We ran optB88-vdW on rev-vdW-DF2 geometries on an ordered monolayer of the amine C18H39N (R-NH2 → RNH2*, R = octadecyl) on bare tetragonal SrTiO3(001), SrO-ended (4.95 molecules per nm², 3 per cell) (remark: not checked against measurements) and found that its ΔE_rxn per molecule (vs uncoated surface + gas, negative if favourable) is -2.89 eV.